Computed values

Li3Ba2MgBi4 [P-4m2]; r2SCAN+rVV10; field gradient Vzz (Ba): 2.81 ×10²¹ V/m²; field gradient's asymmetry (Ba): 0.51; quadrupole coupling size (Ba): 16.0 MHz; highest NQR line (Ba): 8.36 MHz; field gradient Vzz (Mg): 0.15 ×10²¹ V/m²; field gradient's asymmetry (Mg): 0.00
Na3LaY2Te6 [C2/m]; r2SCAN+rVV10; field gradient Vzz (La): 1.36 ×10²¹ V/m²; field gradient's asymmetry (La): 0.21; quadrupole coupling size (La): 6.77 MHz; highest NQR line (La): 1.44 MHz; field gradient Vzz (Y): -0.20 ×10²¹ V/m²; field gradient's asymmetry (Y): 0.36
Ti5SbP2 [I4/mcm]; r²SCAN; field gradient Vzz (Sb): 7.02 ×10²¹ V/m²; field gradient's asymmetry (Sb): 0.00; quadrupole coupling size (Sb): 92.2 MHz; highest NQR line (Sb): 27.7 MHz; field gradient Vzz (P): 3.30 ×10²¹ V/m²; field gradient's asymmetry (P): 0.06
Ag2Ba4In [#166]; r²SCAN; field gradient Vzz (Ag): -0.48 ×10²¹ V/m²; field gradient's asymmetry (Ag): 0.00; field gradient Vzz (In): 1.94 ×10²¹ V/m²; field gradient's asymmetry (In): 0.00; quadrupole coupling size (In): 36.3 MHz; highest NQR line (In): 6.05 MHz
K2CaMgBi2 [P-4m2]; r2SCAN+rVV10; field gradient Vzz (K): -0.37 ×10²¹ V/m²; field gradient's asymmetry (K): 0.27; quadrupole coupling size (K): 0.546 MHz; highest NQR line (K): 0.276 MHz; field gradient Vzz (Ca): 0.39 ×10²¹ V/m²; field gradient's asymmetry (Ca): 0.00
PrMo2Si2C [P4/mmm]; r²SCAN; field gradient Vzz (Mo): 17.5 ×10²¹ V/m²; field gradient's asymmetry (Mo): 0.50; quadrupole coupling size (Mo): 9.32 MHz; highest NQR line (Mo): 2.68 MHz; field gradient Vzz (Si): 1.36 ×10²¹ V/m²; field gradient's asymmetry (Si): 0.00
La5SSn3 [#193]; r²SCAN; field gradient Vzz (Sn): 10.6 ×10²¹ V/m²; field gradient's asymmetry (Sn): 0.16; field gradient Vzz (S): -0.70 ×10²¹ V/m²; field gradient's asymmetry (S): 0.00; quadrupole coupling size (S): 1.18 MHz; highest NQR line (S): 0.591 MHz
CeZnN2 [R-3m]; r²SCAN; field gradient Vzz (Ce): 26.9 ×10²¹ V/m²; field gradient's asymmetry (Ce): 0.00; field gradient Vzz (Zn): -21.1 ×10²¹ V/m²; field gradient's asymmetry (Zn): 0.00; quadrupole coupling size (Zn): 62.2 MHz; highest NQR line (Zn): 18.6 MHz
Al8Ir2V [#71]; r²SCAN; field gradient Vzz (V): 3.19 ×10²¹ V/m²; field gradient's asymmetry (V): 0.79; quadrupole coupling size (V): 4.01 MHz; highest NQR line (V): 0.803 MHz
HfSbV [#139]; r²SCAN; field gradient Vzz (Hf): -17.6 ×10²¹ V/m²; field gradient's asymmetry (Hf): 0.00; quadrupole coupling size (Hf): 1436 MHz; highest NQR line (Hf): 308 MHz; field gradient Vzz (V): -2.55 ×10²¹ V/m²; field gradient's asymmetry (V): 0.15
NSn3Zr5 [#193]; r²SCAN; field gradient Vzz (Sn): -15.9 ×10²¹ V/m²; field gradient's asymmetry (Sn): 0.77; field gradient Vzz (N): -1.05 ×10²¹ V/m²; field gradient's asymmetry (N): 0.00; quadrupole coupling size (N): 0.520 MHz; highest NQR line (N): 0.390 MHz
Al3YZr5 [#193]; r²SCAN; field gradient Vzz (Y): 7.60 ×10²¹ V/m²; field gradient's asymmetry (Y): 0.00; field gradient Vzz (Al): 0.67 ×10²¹ V/m²; field gradient's asymmetry (Al): 0.50; quadrupole coupling size (Al): 2.36 MHz; highest NQR line (Al): 0.678 MHz
Ag3PO4 [C2/c]; r²SCAN; field gradient Vzz (P): -0.32 ×10²¹ V/m²; field gradient's asymmetry (P): 0.67
perovskite LaLuO3; r²SCAN; field gradient Vzz (La): -14.8 ×10²¹ V/m²; field gradient's asymmetry (La): 0.42; quadrupole coupling size (La): 73.8 MHz; highest NQR line (La): 15.5 MHz; field gradient Vzz (Lu): 6.09 ×10²¹ V/m²; field gradient's asymmetry (Lu): 0.65
Br8Mg3V [#166]; r2SCAN+U+rVV10; field gradient Vzz (Mg): 0.117 ×10²¹ V/m²; field gradient's asymmetry (Mg): 0.02; quadrupole coupling size (Mg): 0.561 MHz; highest NQR line (Mg): 0.168 MHz; field gradient Vzz (V): 0.054 ×10²¹ V/m²; field gradient's asymmetry (V): 0.07
HfMo5V4 [#123]; r²SCAN; field gradient Vzz (Hf): -2.85 ×10²¹ V/m²; field gradient's asymmetry (Hf): 0.00; quadrupole coupling size (Hf): 232 MHz; highest NQR line (Hf): 49.7 MHz